Calculated properties

Compound & Space group & System & Functional & Remark & E_surf [J/m^2] & experiment \\
\hline
TiVCu2 & P4/nmm & (103) surface & DFT (r2SCAN) & - & 2.1 & - \\
PbMg7Cd24Te32(1 1 3) slab & Fmm2, #42 & - & DFT (r2SCAN) & - & 0.4 & - \\
alpha-strontium metatantalate(0 1 0) slab & - & - & DFT (r2SCAN) & - & 1.1 & - \\
Cd2SeS(0 1 0) slab & Pna2_1, #33 & - & DFT (r2SCAN) & - & 0.4 & - \\
Gd2Ni2O5(1 0 1) slab & Ima2, #46 & - & r2SCAN+U & perhaps lowered by a distortion & 1.1 & - \\
stannite CZGSe(1 1 0) slab & - & - & r2SCAN+rVV10 & may be polar & 0.6 & - \\
Bi4GeTe7(10-13) slab & P-3m1, #164 & - & r2SCAN+rVV10 & - & 0.4 & - \\
Hf3Co(0 2 1) slab & Cmcm, #63 & - & DFT (r2SCAN) & - & 2.1 & - \\
ferroelectric orthorhombic zirconium dioxide(1 1 1) slab & - & - & DFT (r2SCAN) & - & 1.4 & ZrO2 (phase not stated): mean surface energy 0.6 J/m² \\
TiNiSb & F-43m & (331) surface & r2SCAN+rVV10 & - & 1.5 & - \\
SrGa4O7(0 0 1) slab & C2/c, #15 & - & r2SCAN+rVV10 & - & 1.3 & - \\
Cd2Si2SbAs3(0 0 1) slab & C2, #5 & - & r2SCAN+rVV10 & may be polar & 0.9 & - \\
Zr4Al3(10-10) slab & P6/mmm, #191 & - & DFT (r2SCAN) & - & 1.9 & - \\
Tb2Ir2Be(1 1 -1) slab & C2/c, #15 & - & DFT (r2SCAN) & - & 1.3 & - \\
K6PdSn2 & R-3m & (01-12) surface & DFT (r2SCAN) & - & 0.2 & - \\
TiMnFe4(2 1 1) slab & F-43m, #216 & - & DFT (r2SCAN) & - & 2.4 & - \\
Sr2SiS4(1 1 -2) slab & P2_1/m, #11 & - & r2SCAN+rVV10 & - & 0.6 & - \\
Fe5Co3(1 0 0) slab & Im-3m, #229 & - & DFT (r2SCAN) & - & 2.9 & - \\
SrNi4O8 & R-3m & (01-15) surface & r2SCAN+U & - & 0.9 & - \\
Ti3Mo3B4(0 3 1) slab & Amm2, #38 & - & DFT (r2SCAN) & - & 3.3 & - \\
Cu7Au & Fm-3m & (331) surface & DFT (r2SCAN) & - & 1.6 & - \\
Ba2Ti5O9(1 0 1) slab & P4/mmm, #123 & - & DFT (r2SCAN) & - & 1.2 & - \\
Zr2NiCu(0 1 2) slab & P2_1/m, #11 & NM calculation & DFT (r2SCAN) & - & 1.8 & - \\
Fe4CoSiB2(1 0 2) slab & I4/mcm, #140 & - & DFT (r2SCAN) & - & 2.2 & - \\